Relaxed structures from a DFT study of Y on Ta's site at the 1/2⟨111⟩ screw dislocation in Ta (Im-3m)

They can include metastable forms and reference structures, such as a clean host or a free molecule. Learned potentials proposed many of the starting structures, and made any amorphous part.

The defect in the dipole's cell (Ta404Y), relaxed in PBEsol with the first 222 atoms held:
405
Lattice="20.1175 -20.9409 1.3583 20.1175 20.9409 -1.3583 0 0 8.5265" pbc="T T T"
Ta 20.804 17.443 -1.094
Ta 11.43 10.471 -0.601
Ta 15.443 8.143 -0.408
Ta 23.48 12.792 -0.355
Ta 19.458 5.823 -0.274
Ta 19.456 10.471 -0.34
Ta 19.46 15.12 -0.248
Ta 6.075 5.815 -0.018
Ta 15.485 -1.178 0.117
Ta 10.098 3.543 0.249
Ta 4.705 -1.177 0.336
Ta 10.095 8.146 0.263
Ta 11.452 -3.509 0.509
Ta 14.115 5.815 0.529
Ta 14.104 10.471 0.475
Ta 26.17 12.791 0.496
Ta 11.443 -8.153 0.598
Ta 18.118 8.146 0.607
Ta 22.138 10.472 0.596
Ta 18.118 12.797 0.62
Ta 8.746 1.156 0.714
Ta 4.737 3.485 0.741
Ta 22.138 15.115 0.682
Ta 18.129 3.491 0.756
Ta 7.401 -5.836 0.891
Ta 14.124 1.143 0.868
Ta 18.154 -1.172 1.024
Ta 8.749 5.826 1.104
Ta 18.168 -5.827 1.238
Ta 3.366 -3.504 1.169
Ta 7.351 -1.213 1.179
Ta 22.187 -12.796 1.279
Ta 18.167 -10.471 1.303
Ta 22.187 -8.145 1.292
Ta 14.141 -3.52 1.258
Ta 26.201 -10.47 1.424
Ta 14.135 -8.151 1.41
Ta 12.771 8.145 1.365
Ta 3.385 1.16 1.489
Ta 12.771 3.489 1.484
Ta 16.779 10.472 1.513
Ta 10.095 -5.832 1.634
Ta 10.096 -1.192 1.639
Ta 16.785 5.818 1.579
Ta 20.797 8.15 1.568
Ta 20.796 12.794 1.581
Ta 24.825 15.109 1.56
Ta 20.804 17.443 1.748
Ta 16.803 1.158 1.829
Ta 7.421 3.49 1.853
Ta 6.049 -3.521 2.023
Ta 20.845 -15.119 2.147
Ta 16.823 -3.507 2.117
Ta 12.84 -1.213 2.105
Ta 20.849 -10.471 2.239
Ta 20.847 -5.822 2.173
Ta 11.442 5.825 2.249
Ta 11.43 10.471 2.241
Ta 24.862 -12.799 2.291
Ta 16.826 -8.151 2.261
Ta 2.035 -1.172 2.281
Ta 12.789 -5.837 2.379
Ta 6.066 1.143 2.444
Ta 15.443 8.143 2.435
Ta 28.875 -10.47 2.5
Ta 19.456 10.471 2.502
Ta 23.48 12.792 2.488
Ta 11.444 1.152 2.59
Ta 15.453 3.483 2.594
Ta 19.458 5.823 2.568
Ta 19.46 15.12 2.594
Ta 8.746 -8.153 2.663
Ta 8.739 -3.509 2.764
Ta 6.075 5.815 2.825
Ta 19.502 -3.498 3.03
Ta 15.485 -1.178 2.959
Ta 23.519 -15.124 3.134
Ta 10.098 3.543 3.091
Ta 10.095 8.146 3.105
Ta 19.509 -12.793 3.16
Ta 23.526 -10.471 3.228
Ta 19.508 -8.149 3.173
Ta 15.482 -5.833 3.197
Ta 4.705 -1.177 3.178
Ta 14.104 10.471 3.317
Ta 26.17 12.791 3.339
Ta 27.534 -12.796 3.361
Ta 11.443 -8.153 3.44
Ta 11.452 -3.509 3.352
Ta 14.115 5.815 3.371
Ta 18.118 8.146 3.449
Ta 22.138 10.472 3.438
Ta 18.118 12.796 3.462
Ta 22.138 15.115 3.524
Ta 8.746 1.156 3.556
Ta 4.737 3.485 3.583
Ta 18.129 3.491 3.598
Ta 7.401 -5.836 3.733
Ta 14.124 1.143 3.71
Ta 22.175 -17.45 3.944
Ta 18.154 -1.172 3.866
Ta 8.749 5.826 3.946
Ta 3.366 -3.504 4.011
Ta 7.351 -1.213 4.021
Ta 22.187 -12.796 4.121
Ta 18.167 -10.471 4.145
Ta 22.187 -8.145 4.134
Ta 18.168 -5.827 4.08
Ta 14.141 -3.52 4.1
Ta 12.771 8.145 4.207
Ta 26.201 -10.47 4.266
Ta 14.135 -8.151 4.252
Ta 3.385 1.16 4.331
Ta 12.771 3.489 4.326
Ta 16.785 5.818 4.422
Ta 20.797 8.15 4.41
Ta 16.779 10.472 4.355
Ta 20.796 12.794 4.423
Ta 24.825 15.109 4.402
Ta 10.095 -5.832 4.476
Ta 10.096 -1.192 4.481
Ta 20.804 17.443 4.59
Ta 16.803 1.158 4.671
Ta 7.421 3.49 4.695
Ta 6.049 -3.521 4.865
Ta 12.84 -1.213 4.947
Ta 20.845 -15.119 4.989
Ta 20.846 -5.822 5.015
Ta 16.823 -3.507 4.959
Ta 24.862 -12.799 5.134
Ta 20.849 -10.471 5.081
Ta 16.826 -8.151 5.103
Ta 2.035 -1.172 5.123
Ta 11.441 5.825 5.091
Ta 11.43 10.471 5.083
Ta 12.789 -5.837 5.221
Ta 28.875 -10.47 5.342
Ta 6.066 1.143 5.286
Ta 15.443 8.143 5.277
Ta 19.456 10.471 5.344
Ta 23.48 12.792 5.33
Ta 11.444 1.152 5.432
Ta 15.453 3.483 5.436
Ta 19.458 5.823 5.41
Ta 19.46 15.12 5.436
Ta 8.746 -8.153 5.505
Ta 8.739 -3.509 5.606
Ta 6.075 5.815 5.667
Ta 15.485 -1.178 5.801
Ta 19.502 -3.498 5.872
Ta 10.098 3.543 5.934
Ta 10.094 8.146 5.947
Ta 23.519 -15.124 5.976
Ta 19.509 -12.793 6.002
Ta 19.508 -8.149 6.015
Ta 15.482 -5.833 6.039
Ta 4.705 -1.177 6.02
Ta 23.526 -10.471 6.07
Ta 27.534 -12.796 6.204
Ta 11.452 -3.509 6.194
Ta 14.115 5.815 6.213
Ta 14.104 10.471 6.159
Ta 26.17 12.791 6.181
Ta 11.443 -8.153 6.282
Ta 18.118 8.146 6.291
Ta 22.138 10.472 6.28
Ta 18.118 12.796 6.304
Ta 8.746 1.156 6.398
Ta 4.736 3.485 6.425
Ta 18.129 3.491 6.441
Ta 22.138 15.115 6.365
Ta 7.401 -5.836 6.575
Ta 14.124 1.143 6.553
Ta 18.154 -1.172 6.708
Ta 22.175 -17.45 6.786
Ta 8.749 5.826 6.788
Ta 18.168 -5.827 6.922
Ta 3.366 -3.504 6.854
Ta 14.141 -3.52 6.942
Ta 7.351 -1.213 6.863
Ta 22.187 -12.796 6.963
Ta 18.167 -10.471 6.987
Ta 22.187 -8.145 6.976
Ta 12.771 8.145 7.049
Ta 26.201 -10.47 7.108
Ta 14.135 -8.151 7.094
Ta 3.385 1.16 7.173
Ta 12.771 3.489 7.168
Ta 16.779 10.472 7.197
Ta 24.825 15.109 7.244
Ta 10.095 -5.832 7.318
Ta 10.096 -1.192 7.323
Ta 16.785 5.818 7.263
Ta 20.797 8.15 7.252
Ta 20.796 12.794 7.264
Ta 16.803 1.158 7.513
Ta 7.421 3.49 7.536
Ta 6.049 -3.521 7.707
Ta 20.845 -15.119 7.831
Ta 16.823 -3.507 7.802
Ta 12.839 -1.213 7.789
Ta 20.849 -10.471 7.924
Ta 16.826 -8.151 7.946
Ta 20.847 -5.822 7.858
Ta 11.442 5.825 7.933
Ta 24.862 -12.799 7.976
Ta 2.035 -1.172 7.965
Ta 12.789 -5.837 8.063
Ta 6.066 1.143 8.128
Ta 28.875 -10.47 8.185
Ta 8.746 -8.153 8.347
Ta 11.444 1.152 8.274
Ta 15.453 3.483 8.277
Ta 8.739 -3.509 8.448
Ta 19.502 -3.498 8.715
Ta 23.519 -15.124 8.819
Ta 19.508 -12.793 8.845
Ta 23.526 -10.471 8.913
Ta 19.508 -8.149 8.858
Ta 15.482 -5.833 8.882
Ta 27.534 -12.796 9.046
Ta 22.175 -17.45 9.629
Ta 27.516 10.475 -0.529
Ta 23.477 8.155 -0.36
Ta 15.444 12.797 -0.395
Ta 23.471 3.513 -0.207
Ta 19.474 1.164 -0.064
Ta 34.286 3.536 -0.146
Ta 19.478 19.776 -0.015
Ta 23.494 -1.165 0.086
Y 30.211 1.18 0.263
Ta 30.211 5.84 0.266
Ta 27.526 -3.502 0.432
Ta 36.93 -1.167 0.393
Ta 27.533 -8.148 0.536
Ta 26.168 8.158 0.493
Ta 33.057 1.221 0.682
Ta 26.137 3.535 0.662
Ta 22.131 5.831 0.664
Ta 31.557 -5.834 0.796
Ta 18.133 17.448 0.791
Ta 22.142 1.171 0.887
Ta 32.912 5.847 0.994
Ta 22.171 -3.493 1.149
Ta 35.577 -3.49 1.144
Ta 26.169 -1.154 1.069
Ta 31.595 -1.227 1.128
Ta 18.173 -15.111 1.213
Ta 28.865 8.163 1.301
Ta 14.138 -12.783 1.398
Ta 26.189 -5.819 1.376
Ta 28.803 3.562 1.433
Ta 12.772 12.794 1.377
Ta 24.823 10.473 1.481
Ta 10.094 -10.464 1.628
Ta 30.211 -8.149 1.636
Ta 35.624 1.177 1.553
Ta 24.811 5.841 1.551
Ta 16.788 15.122 1.603
Ta 30.212 -3.553 1.653
Ta 20.798 3.5 1.715
Ta 24.804 1.182 1.799
Ta 20.832 -19.777 1.906
Ta 34.234 -5.82 1.913
Ta 20.825 -1.166 1.97
Ta 31.58 3.536 1.979
Ta 16.833 -17.431 2.077
Ta 31.559 8.162 2.074
Ta 24.843 -3.487 2.159
Ta 28.852 -1.198 2.228
Ta 16.828 -12.787 2.251
Ta 24.862 -8.144 2.309
Ta 34.241 -1.153 2.257
Ta 27.515 10.475 2.313
Ta 12.789 -10.466 2.427
Ta 27.502 5.856 2.378
Ta 15.444 12.798 2.447
Ta 28.866 -5.829 2.494
Ta 38.273 1.169 2.45
Ta 23.477 8.155 2.483
Ta 23.47 3.51 2.636
Ta 27.431 1.203 2.675
Ta 34.267 3.53 2.704
Ta 19.476 1.164 2.78
Ta 19.479 19.777 2.827
Ta 32.89 -3.503 2.873
Ta 23.497 -1.159 2.928
Ta 19.505 -17.442 2.99
Ta 30.206 5.848 3.107
Ta 15.488 -15.1 3.173
Ta 23.519 -5.819 3.166
Ta 36.92 -1.166 3.239
Ta 30.15 1.218 3.194
Ta 15.482 -10.468 3.259
Ta 27.526 -3.498 3.274
Ta 26.167 8.157 3.338
Ta 27.534 -8.147 3.378
Ta 32.932 1.225 3.509
Ta 26.149 3.529 3.502
Ta 22.133 5.83 3.508
Ta 31.557 -5.832 3.638
Ta 18.132 17.451 3.632
Ta 22.151 1.171 3.728
Ta 32.91 5.851 3.838
Ta 26.179 -1.149 3.913
Ta 22.175 -3.49 3.992
Ta 35.572 -3.489 3.985
Ta 31.548 -1.168 3.955
Ta 18.17 -15.113 4.055
Ta 28.864 8.162 4.147
Ta 14.137 -12.784 4.238
Ta 26.19 -5.818 4.217
Ta 12.771 12.794 4.22
Ta 28.836 3.535 4.254
Ta 24.823 10.473 4.324
Ta 35.601 1.175 4.385
Ta 24.818 5.837 4.394
Ta 16.788 15.123 4.445
Ta 10.094 -10.465 4.471
Ta 30.211 -8.149 4.478
Ta 30.209 -3.54 4.493
Ta 24.821 1.176 4.644
Ta 20.801 3.499 4.557
Ta 20.832 -19.777 4.748
Ta 34.232 -5.818 4.754
Ta 20.827 -1.164 4.812
Ta 31.585 3.535 4.799
Ta 16.826 -17.435 4.921
Ta 31.559 8.163 4.916
Ta 24.85 -3.488 5.003
Ta 16.828 -12.788 5.092
Ta 28.871 -1.165 5.053
Ta 34.241 -1.149 5.094
Ta 24.861 -8.145 5.151
Ta 27.512 5.85 5.216
Ta 27.516 10.475 5.156
Ta 12.79 -10.467 5.27
Ta 28.865 -5.831 5.334
Ta 38.272 1.17 5.29
Ta 23.477 8.154 5.325
Ta 15.444 12.798 5.289
Ta 27.489 1.223 5.53
Ta 23.479 3.509 5.475
Ta 34.273 3.53 5.54
Ta 19.474 1.164 5.622
Ta 32.895 -3.499 5.711
Ta 19.481 19.775 5.669
Ta 19.504 -17.443 5.831
Ta 23.503 -1.164 5.766
Ta 30.266 1.214 5.857
Ta 15.487 -15.104 6.014
Ta 23.518 -5.82 6.008
Ta 30.216 5.848 5.95
Ta 15.482 -10.468 6.102
Ta 27.53 -3.503 6.113
Ta 36.925 -1.161 6.077
Ta 27.534 -8.147 6.221
Ta 26.168 8.157 6.179
Ta 26.155 3.528 6.339
Ta 22.134 5.83 6.349
Ta 32.99 1.204 6.363
Ta 31.556 -5.829 6.478
Ta 18.136 17.448 6.475
Ta 22.15 1.17 6.568
Ta 32.92 5.855 6.677
Ta 22.174 -3.493 6.833
Ta 35.58 -3.488 6.829
Ta 26.18 -1.152 6.751
Ta 31.568 -1.203 6.782
Ta 18.171 -15.113 6.896
Ta 28.863 8.162 6.989
Ta 14.138 -12.784 7.08
Ta 26.189 -5.82 7.057
Ta 28.841 3.537 7.074
Ta 12.772 12.793 7.062
Ta 35.618 1.18 7.229
Ta 24.816 5.841 7.235
Ta 24.824 10.473 7.166
Ta 10.094 -10.465 7.313
Ta 30.212 -8.149 7.32
Ta 30.205 -3.552 7.334
Ta 16.789 15.122 7.287
Ta 20.8 3.499 7.398
Ta 24.798 1.179 7.476
Ta 20.83 -19.778 7.589
Ta 34.234 -5.819 7.595
Ta 31.617 3.56 7.62
Ta 20.827 -1.165 7.653
Ta 16.834 -17.434 7.76
Ta 24.845 -3.489 7.844
Ta 31.558 8.163 7.762
Ta 16.828 -12.787 7.934
Ta 28.827 -1.217 7.878
Ta 34.253 -1.155 7.939
Ta 24.862 -8.145 7.994
Ta 12.791 -10.467 8.112
Ta 38.281 1.17 8.131
Ta 27.51 5.847 8.06
Ta 28.864 -5.833 8.176
Ta 27.366 1.22 8.356
Ta 32.895 -3.504 8.553
Ta 19.507 -17.441 8.674
Ta 15.493 -15.1 8.858
Ta 15.483 -10.468 8.944
Ta 23.518 -5.82 8.85

The defect in the dipole's cell (Ta404Y), relaxed in PBEsol with the first 222 atoms held:
405
Lattice="20.1175 -20.9409 1.3583 20.1175 20.9409 -1.3583 0 0 8.5265" pbc="T T T"
Ta 11.43 10.471 -0.601
Ta 15.443 8.143 -0.408
Ta 23.479 8.151 -0.363
Ta 23.48 12.792 -0.355
Ta 19.458 5.823 -0.274
Ta 19.456 10.471 -0.34
Ta 19.476 1.164 -0.065
Ta 6.075 5.815 -0.018
Ta 15.485 -1.178 0.117
Ta 10.098 3.543 0.249
Ta 4.705 -1.177 0.336
Ta 10.095 8.146 0.263
Ta 11.452 -3.509 0.509
Ta 14.115 5.815 0.529
Ta 14.104 10.471 0.475
Ta 26.17 12.791 0.496
Ta 11.443 -8.153 0.598
Ta 18.118 8.146 0.607
Ta 22.138 10.472 0.596
Ta 8.746 1.156 0.714
Ta 4.737 3.485 0.741
Ta 22.137 5.828 0.661
Ta 22.138 15.115 0.682
Ta 18.129 3.491 0.756
Ta 7.401 -5.836 0.891
Ta 14.124 1.143 0.868
Ta 18.154 -1.172 1.024
Ta 22.176 -3.49 1.143
Ta 8.749 5.826 1.104
Ta 18.168 -5.827 1.238
Ta 3.366 -3.504 1.169
Ta 7.351 -1.213 1.179
Ta 22.187 -12.796 1.279
Ta 22.187 -8.145 1.292
Ta 14.141 -3.52 1.258
Ta 26.201 -10.47 1.424
Ta 14.135 -8.151 1.41
Ta 12.771 8.145 1.365
Ta 12.771 3.489 1.484
Ta 16.779 10.472 1.513
Ta 24.824 10.471 1.48
Ta 10.095 -5.832 1.634
Ta 10.096 -1.192 1.639
Ta 16.785 5.818 1.579
Ta 20.797 8.15 1.568
Ta 20.796 12.794 1.581
Ta 24.825 15.109 1.56
Ta 20.803 3.499 1.711
Ta 16.803 1.158 1.829
Ta 7.421 3.49 1.853
Ta 6.049 -3.521 2.023
Ta 20.829 -1.164 1.964
Ta 16.823 -3.507 2.117
Ta 12.84 -1.213 2.105
Ta 20.849 -10.471 2.239
Ta 20.847 -5.822 2.173
Ta 11.442 5.825 2.249
Ta 11.43 10.471 2.241
Ta 24.862 -12.799 2.291
Ta 16.826 -8.151 2.261
Ta 24.862 -8.143 2.306
Ta 12.789 -5.837 2.379
Ta 6.066 1.143 2.444
Ta 15.443 8.143 2.435
Ta 28.875 -10.47 2.5
Ta 23.479 8.151 2.48
Ta 19.456 10.471 2.502
Ta 23.48 12.792 2.488
Ta 11.444 1.152 2.59
Ta 15.453 3.483 2.594
Ta 19.458 5.823 2.568
Ta 8.746 -8.153 2.663
Ta 8.739 -3.509 2.764
Ta 19.476 1.164 2.777
Ta 6.075 5.815 2.825
Ta 19.502 -3.498 3.03
Ta 15.485 -1.178 2.959
Ta 23.519 -15.124 3.134
Ta 10.098 3.543 3.091
Ta 10.095 8.146 3.105
Ta 23.526 -10.471 3.228
Ta 19.508 -8.149 3.173
Ta 15.482 -5.833 3.197
Ta 23.52 -5.817 3.162
Ta 4.705 -1.177 3.178
Ta 14.104 10.471 3.317
Ta 26.17 12.791 3.339
Ta 27.534 -12.796 3.361
Ta 11.443 -8.153 3.44
Ta 11.452 -3.509 3.352
Ta 14.115 5.815 3.371
Ta 18.118 8.146 3.449
Ta 22.138 10.472 3.438
Ta 22.137 5.828 3.503
Ta 22.138 15.115 3.524
Ta 8.746 1.156 3.556
Ta 4.737 3.485 3.583
Ta 18.129 3.491 3.598
Ta 7.401 -5.836 3.733
Ta 14.124 1.143 3.71
Ta 18.154 -1.172 3.866
Ta 8.749 5.826 3.946
Ta 3.366 -3.504 4.011
Ta 22.176 -3.49 3.985
Ta 7.351 -1.213 4.021
Ta 22.187 -12.796 4.121
Ta 22.187 -8.145 4.134
Ta 18.168 -5.827 4.08
Ta 14.141 -3.52 4.1
Ta 12.771 8.145 4.207
Ta 26.201 -10.47 4.266
Ta 14.135 -8.151 4.252
Ta 12.771 3.489 4.326
Ta 24.824 10.471 4.322
Ta 16.785 5.818 4.422
Ta 20.797 8.15 4.41
Ta 16.779 10.472 4.355
Ta 20.796 12.794 4.423
Ta 24.825 15.109 4.402
Ta 10.095 -5.832 4.476
Ta 10.096 -1.192 4.481
Ta 20.803 3.499 4.553
Ta 16.803 1.158 4.671
Ta 7.421 3.49 4.695
Ta 20.829 -1.164 4.806
Ta 6.049 -3.521 4.865
Ta 12.84 -1.213 4.947
Ta 20.846 -5.822 5.015
Ta 16.823 -3.507 4.959
Ta 24.862 -12.799 5.134
Ta 20.849 -10.471 5.081
Ta 16.826 -8.151 5.103
Ta 24.862 -8.143 5.149
Ta 11.441 5.825 5.091
Ta 11.43 10.471 5.083
Ta 12.789 -5.837 5.221
Ta 28.875 -10.47 5.342
Ta 6.066 1.143 5.286
Ta 15.443 8.143 5.277
Ta 23.479 8.151 5.322
Ta 19.456 10.471 5.344
Ta 23.48 12.792 5.33
Ta 11.444 1.152 5.432
Ta 15.453 3.483 5.436
Ta 19.458 5.823 5.41
Ta 8.746 -8.153 5.505
Ta 8.739 -3.509 5.606
Ta 19.476 1.164 5.619
Ta 6.075 5.815 5.667
Ta 15.485 -1.178 5.801
Ta 19.502 -3.498 5.872
Ta 10.098 3.543 5.934
Ta 10.094 8.146 5.947
Ta 23.519 -15.124 5.976
Ta 19.508 -8.149 6.015
Ta 15.482 -5.833 6.039
Ta 23.52 -5.817 6.004
Ta 4.705 -1.177 6.02
Ta 23.526 -10.471 6.07
Ta 27.534 -12.796 6.204
Ta 11.452 -3.509 6.194
Ta 14.115 5.815 6.213
Ta 14.104 10.471 6.159
Ta 26.17 12.791 6.181
Ta 11.443 -8.153 6.282
Ta 22.137 5.828 6.345
Ta 18.118 8.146 6.291
Ta 22.138 10.472 6.28
Ta 8.746 1.156 6.398
Ta 4.736 3.485 6.425
Ta 18.129 3.491 6.441
Ta 22.138 15.115 6.365
Ta 7.401 -5.836 6.575
Ta 14.124 1.143 6.553
Ta 18.154 -1.172 6.708
Ta 22.176 -3.49 6.827
Ta 8.749 5.826 6.788
Ta 18.168 -5.827 6.922
Ta 3.366 -3.504 6.854
Ta 14.141 -3.52 6.942
Ta 7.351 -1.213 6.863
Ta 22.187 -12.796 6.963
Ta 22.187 -8.145 6.976
Ta 12.771 8.145 7.049
Ta 26.201 -10.47 7.108
Ta 14.135 -8.151 7.094
Ta 12.771 3.489 7.168
Ta 16.779 10.472 7.197
Ta 24.824 10.471 7.163
Ta 24.825 15.109 7.244
Ta 10.095 -5.832 7.318
Ta 10.096 -1.192 7.323
Ta 16.785 5.818 7.263
Ta 20.797 8.15 7.252
Ta 20.796 12.794 7.264
Ta 20.803 3.499 7.395
Ta 16.803 1.158 7.513
Ta 7.421 3.49 7.536
Ta 20.829 -1.164 7.649
Ta 6.049 -3.521 7.707
Ta 16.823 -3.507 7.802
Ta 12.839 -1.213 7.789
Ta 20.849 -10.471 7.924
Ta 16.826 -8.151 7.946
Ta 20.847 -5.822 7.858
Ta 11.442 5.825 7.933
Ta 24.862 -12.799 7.976
Ta 24.862 -8.143 7.991
Ta 12.789 -5.837 8.063
Ta 6.066 1.143 8.128
Ta 28.875 -10.47 8.185
Ta 8.746 -8.153 8.347
Ta 11.444 1.152 8.274
Ta 15.453 3.483 8.277
Ta 8.739 -3.509 8.448
Ta 19.502 -3.498 8.715
Ta 23.519 -15.124 8.819
Ta 23.52 -5.817 8.846
Ta 23.526 -10.471 8.913
Ta 19.508 -8.149 8.858
Ta 15.482 -5.833 8.882
Ta 27.534 -12.796 9.046
Ta 20.81 17.438 -1.129
Ta 27.513 10.474 -0.513
Ta 27.499 5.85 -0.371
Ta 15.443 12.791 -0.432
Ta 19.463 15.116 -0.284
Ta 23.478 3.503 -0.17
Ta 34.355 3.624 -0.171
Ta 19.483 19.767 -0.078
Ta 27.496 1.187 0.01
Ta 23.501 -1.157 0.11
Y 32.892 1.179 0.247
Ta 36.919 -1.165 0.261
Ta 27.512 -3.49 0.399
Ta 30.192 5.848 0.413
Ta 26.162 8.159 0.529
Ta 18.12 12.793 0.597
Ta 31.547 -5.832 0.717
Ta 31.504 -1.306 0.69
Ta 18.135 17.443 0.708
Ta 26.149 3.512 0.763
Ta 22.155 1.171 0.907
Ta 35.577 -3.502 0.998
Ta 26.177 -1.155 1.139
Ta 30.116 1.185 1.11
Ta 32.908 5.85 1.052
Ta 18.177 -15.109 1.195
Ta 18.169 -10.47 1.301
Ta 12.765 12.791 1.343
Ta 14.13 -12.772 1.415
Ta 26.193 -5.814 1.357
Ta 35.654 1.199 1.434
Ta 28.858 8.162 1.363
Ta 3.387 1.159 1.474
Ta 16.787 15.118 1.539
Ta 30.207 -8.147 1.608
Ta 30.189 -3.52 1.554
Ta 28.797 3.544 1.634
Ta 24.815 5.834 1.594
Ta 10.091 -10.463 1.653
Ta 20.809 17.439 1.713
Ta 34.23 -5.83 1.828
Ta 20.832 -19.781 1.862
Ta 24.827 1.175 1.882
Ta 16.855 -17.423 2.038
Ta 34.244 -1.19 1.977
Ta 20.851 -15.116 2.134
Ta 31.558 8.165 2.128
Ta 24.846 -3.486 2.167
Ta 31.518 3.549 2.209
Ta 16.829 -12.779 2.253
Ta 2.037 -1.172 2.254
Ta 28.863 -1.156 2.255
Ta 27.513 10.474 2.329
Ta 12.788 -10.462 2.443
Ta 28.865 -5.818 2.447
Ta 38.29 1.169 2.384
Ta 15.442 12.792 2.41
Ta 27.501 5.847 2.473
Ta 19.462 15.116 2.558
Ta 32.897 -3.513 2.709
Ta 23.479 3.503 2.672
Ta 34.306 3.573 2.676
Ta 19.483 19.768 2.766
Ta 27.501 1.191 2.856
Ta 19.512 -17.44 2.955
Ta 23.502 -1.157 2.952
Ta 36.928 -1.164 3.102
Ta 15.494 -15.087 3.161
Ta 19.514 -12.789 3.157
Ta 27.519 -3.482 3.245
Ta 32.956 1.208 3.18
Ta 15.481 -10.467 3.269
Ta 30.194 5.847 3.256
Ta 27.534 -8.144 3.364
Ta 26.163 8.157 3.371
Ta 18.12 12.793 3.439
Ta 31.57 -1.203 3.518
Ta 18.135 17.443 3.55
Ta 31.547 -5.824 3.56
Ta 26.151 3.511 3.606
Ta 22.154 1.171 3.749
Ta 35.58 -3.503 3.841
Ta 22.178 -17.45 3.927
Ta 30.193 1.197 3.938
Ta 32.906 5.837 3.897
Ta 18.175 -15.106 4.039
Ta 26.18 -1.151 3.979
Ta 18.168 -10.471 4.145
Ta 26.194 -5.815 4.2
Ta 28.858 8.161 4.205
Ta 12.765 12.791 4.184
Ta 14.134 -12.779 4.257
Ta 3.386 1.158 4.316
Ta 35.616 1.183 4.255
Ta 30.207 -8.146 4.45
Ta 30.198 -3.499 4.385
Ta 24.816 5.834 4.436
Ta 16.786 15.117 4.381
Ta 10.091 -10.465 4.495
Ta 28.809 3.54 4.475
Ta 20.808 17.439 4.555
Ta 20.831 -19.78 4.708
Ta 34.226 -5.828 4.669
Ta 24.829 1.175 4.723
Ta 34.241 -1.193 4.797
Ta 16.843 -17.431 4.879
Ta 20.849 -15.117 4.977
Ta 24.849 -3.487 5.009
Ta 31.539 3.516 5.034
Ta 31.553 8.16 4.972
Ta 16.825 -12.787 5.094
Ta 2.036 -1.173 5.097
Ta 28.866 -1.157 5.092
Ta 38.279 1.162 5.223
Ta 27.513 10.474 5.171
Ta 12.789 -10.466 5.286
Ta 28.866 -5.817 5.287
Ta 27.5 5.849 5.312
Ta 15.442 12.791 5.252
Ta 19.461 15.116 5.401
Ta 32.895 -3.518 5.545
Ta 23.48 3.503 5.514
Ta 34.295 3.514 5.529
Ta 19.483 19.769 5.609
Ta 27.502 1.185 5.695
Ta 19.505 -17.444 5.798
Ta 23.503 -1.156 5.794
Ta 32.892 1.111 5.844
Ta 36.923 -1.173 5.946
Ta 15.481 -15.098 6.006
Ta 19.511 -12.792 5.999
Ta 15.482 -10.469 6.111
Ta 27.52 -3.489 6.083
Ta 30.189 5.846 6.095
Ta 27.535 -8.143 6.205
Ta 26.163 8.158 6.214
Ta 18.12 12.792 6.281
Ta 31.544 -5.831 6.4
Ta 31.522 -1.243 6.371
Ta 26.154 3.511 6.445
Ta 18.136 17.444 6.395
Ta 22.155 1.171 6.591
Ta 35.58 -3.513 6.68
Ta 32.903 5.839 6.735
Ta 22.177 -17.451 6.769
Ta 26.177 -1.158 6.823
Ta 30.153 1.196 6.764
Ta 18.17 -15.114 6.877
Ta 18.169 -10.47 6.986
Ta 26.192 -5.816 7.041
Ta 28.858 8.163 7.045
Ta 12.765 12.789 7.027
Ta 14.126 -12.782 7.096
Ta 35.615 1.178 7.074
Ta 30.194 -3.514 7.23
Ta 3.386 1.157 7.159
Ta 16.787 15.117 7.226
Ta 10.091 -10.464 7.338
Ta 30.207 -8.149 7.292
Ta 28.802 3.55 7.315
Ta 24.815 5.834 7.278
Ta 20.83 -19.781 7.549
Ta 34.227 -5.835 7.512
Ta 34.246 -1.235 7.619
Ta 24.828 1.175 7.564
Ta 16.839 -17.436 7.715
Ta 20.849 -15.118 7.818
Ta 31.555 8.164 7.812
Ta 16.825 -12.786 7.934
Ta 24.844 -3.489 7.851
Ta 2.037 -1.174 7.939
Ta 28.855 -1.163 7.936
Ta 31.513 3.58 7.86
Ta 12.787 -10.464 8.127
Ta 28.862 -5.824 8.128
Ta 38.277 1.165 8.067
Ta 32.894 -3.53 8.386
Ta 19.51 -17.445 8.639
Ta 15.495 -15.079 8.838
Ta 19.512 -12.79 8.841
Ta 15.481 -10.469 8.953
Ta 27.535 -8.144 9.048
Ta 22.178 -17.451 9.61
